Computed values

Y2InC (space group R-3m) by DFT (r2SCAN) → free-carrier plasma frequency 3.35 eV, rms Fermi velocity ⟨v_F²⟩^(1/2) 4.15 ×10⁵ m/s, ρλ 22.2 ×10⁻¹⁶ Ω m², ħω_p,min 2.04 eV, Drude plasma energy (maximum over directions) 3.84 eV, product of bulk resistivity and mean free path (ρ_0λ) along the optimal axis 18.4 ×10⁻¹⁶ Ω m²